First-principles data

Crystal	Space group	Case	Method	Bulk modulus [GPa]
Al₄As₄GaInP₂	No. 25	SL with (m, n) = (1, 1)	GFN1-xTB (tight binding)	65
Ag₂La	No. 191	-	DFT (r2SCAN)	58
AlC₂InTi₆	No. 51	SL with (m, n) = (2, 2)	PET-OMAD-S (machine-learned potential)	147
Al₂LaO₆Sb	No. 123	SL with (m, n) = (1, 1)	MACE-MPA-0 (machine-learned potential)	181